Within HISS, the (11-20) surface of HgInPSe in R3m (12.6 Å film) is found to have an electron affinity (EA) of 4.36 eV. Within MS-B86bl, antiperovskite SnSr3O in Pm-3m is found to have a calculated Eg of 0.00 eV. Bi on the Te site (Bi_Te) (site 2 of 5) in AlGa3SeTe5 in Cm (1/15 substitution) was studied in PBEsol (remark: doubtful), where its total spin moment per cell equals 0.196 μ_B and its maximum local spin moment equals 0.020 μ_B. Within r2SCAN, the (1 0 0) facet of Ti3Sn intermetallic in I4/mmm (8.0-Å-thick slab) is found to have a mean density of states in a window of roughly ±0.2 eV centred on EF of 1.052 states/eV per atom. Co3PdNi intermetallic in R3m was studied in rev-vdW-DF2, where its mean density of states in a window of roughly ±0.4 eV centred on EF equals 1.179 states/eV per atom, its near-EF spin polarization equals -63.01 % and its maximum local spin moment equals 1.729 μ_B. LaGa6 intermetallic in P4/nbm was studied in PBEsol, where its mean density of states in a window of roughly ±0.4 eV centred on EF equals 0.228 states/eV per atom. Within HISS, a sheet of TaW2S4Se2 in Cm (1 layer) is found to have a calculated Eg of 0.00 eV. Within HSEsol, a neutral Sn-on-In antisite defect (Sn_In) in Ag8In2Sn intermetallic in P-1 (33-atom simulation cell) is found to have a mean density of states in a window of roughly ±0.4 eV centred on EF of 0.246 states/eV per atom. Within PET-MAD-S 1.6+D3(BJ) (machine-learned potential), the (11-20) surface of YInSe3 in R3c (14.1 Å film) is found to have a γ_surf of 0.65 J m⁻². Within HLE16, a neutral H interstitial defect (H_i) in bismuth tungsten oxide (Bi2WO6) in P42/mnm (36-atom simulation cell) (remark: doubtful: differences from other cells or methods may come from unequal k-meshes, smearings or other settings) is found to have a maximum local spin moment of 0.420 μ_B. Mn on the Cu site (Mn_Cu) in Ag5Cu intermetallic in P-3m1 (1/4 substitution) was studied in r2SCAN+rVV10, where its mean density of states in a window of roughly ±0.4 eV centred on EF equals 0.281 states/eV per atom, its near-EF spin polarization equals -13.38 %, its total spin moment per cell equals 4.549 μ_B and its maximum local spin moment equals 4.398 μ_B. Within r2SCAN-L, a neutral Ru-on-Pt antisite defect (Ru_Pt) in WRu2Pt intermetallic in P4/mmm (32-atom simulation cell) is found to have a mean density of states in a window of roughly ±0.4 eV centred on EF of 0.614 states/eV per atom. Within r2SCAN+rVV10, Co on the Mn site (Co_Mn) in Nb6MnAl intermetallic in Pm-3 (1/4 substitution) is found to have an energy of substitution of -0.32 eV. Within rMS-RPBEl, a neutral H interstitial defect (H_i) in V5Ga3 intermetallic in I-4m2 (32-atom simulation cell) is found to have a mean density of states in a window of roughly ±0.4 eV centred on EF of 0.668 states/eV per atom. A neutral vacancy on the Sn sublattice (V_Sn) in SnAg2GeTe4 in Fmm2 (32-atom cell, μi = μi(pure element)) was studied in optB88-vdW (remark: doubtful: it includes the strain energy of another functional's geometry), where its E_f equals 0.65 eV. A neutral S-on-Pd antisite in Pd3Bi2S2 in I213 (28-atom cell, from the pure elements) was studied in r2SCAN, where its E_f equals 1.91 eV. Within r2SCAN, hafnium manganese germanide (Hf2Mn3Ge) in P63/mmc is found to have a mean density of states in a window of roughly ±0.4 eV centred on EF of 0.759 states/eV per atom, a near-EF spin polarization of -37.15 % and a maximum local spin moment of 3.150 μ_B. Within SG4, the (110) surface of LaGa4Al in Cmcm (8.6 Å film) (remark: doubtful) is found to have a mean density of states in a window of roughly ±0.2 eV centred on EF of 0.300 states/eV per atom. The (0 1 0) facet of double perovskite ReFeCa2O6 (8.3-Å-thick slab) was studied in HSE06 (remark: doubtful), where its net spin moment equals 0.30 Bohr magnetons per atom. Within HSE06, the (1 0 0) facet of magnesium iridium phosphide (MgIrP) in Pnma (6.4-Å-thick slab) is found to have a calculated Eg of 0.00 eV. Mg3Y3Pd2Au intermetallic in P-62m was studied in PET-MAD-S 1.6 (machine-learned potential), where its stiffness matrix element C44 equals 38.48 GPa, its ν_VRH equals 0.358, its polycrystalline longitudinal elastic wave velocity vl equals 3.921 km s⁻¹, its shear sound speed (polycrystalline) equals 1.846 km s⁻¹ and its θD from the mean sound velocity equals 220.4 K. The (1 0 0) facet of TaNb2Al9 intermetallic in C2/m (12.8-Å-thick slab) was studied in r2SCAN, where its work function φ equals 4.17 eV. Te substituting for Se (site 1 of 3) in Hf2Ti2S5Se3 in Pm (1 in 6) was studied in HSE06+D3(BJ), where its energy of substitution equals 0.92 eV. Cl substituting for Se in a sheet of PtSe2 (7.14% Cl) was studied in r2SCAN, where its z_max − z_min of the atomic positions equals 2.711 Å, its mean distance between the dopant and its 3 nearest neighbours equals 2.584 Å and its change in the in-plane area per atom equals -0.121 %. Within HISS, a neutral vacancy on the O sublattice (V_O) (next to 1 P) in stillwellite-type SrBPO5 (24-atom simulation cell) is found to have a calculated largest eigenvalue gap in the neighborhood of the Fermi level of 6.826 eV and a calculated ε(lowest unoccupied) − ε(highest occupied) of 6.826 eV. Within PBEsol, the (1 0 0) facet of SrMgAg intermetallic in P4/nmm (4.5-Å-thick slab) is found to have a work function φ of 2.59 eV. Sb on the S site (Sb_S) (site 4 of 5) in MoW3S5Te3 in P1 (1/10 substitution) was studied in LDA (remark: doubtful: it includes the strain energy of another functional's geometry), where its energy of substitution equals 2.69 eV. Within HSE06, the (1 1 0) facet of RhCoZnSn intermetallic in F-43m (4.3-Å-thick slab) (remark: doubtful: it includes the strain energy of another functional's geometry) is found to have a γ_surf of 1.11 J m⁻². Within r2SCAN, the (100) surface of AlTiTaO6 in P42nm (6.9 Å film) is found to have a calculated Eg of 2.85 eV. Within PBEsol+SOC, potassium cobalt fluoride (K2CoF6) in Fm-3m is found to have a net spin moment of 0.11 Bohr magnetons per atom. Within r2SCAN, RbTlIn2I4 in P2/m is found to have a calculated largest eigenvalue gap in the neighborhood of the Fermi level of 2.269 eV and a calculated ε(lowest unoccupied) − ε(highest occupied) of 2.269 eV. Within r2SCAN+SOC, Sc2RuNi in P4/mmm is found to have a mean density of states in a window of roughly ±0.4 eV centred on EF of 0.405 states/eV per atom.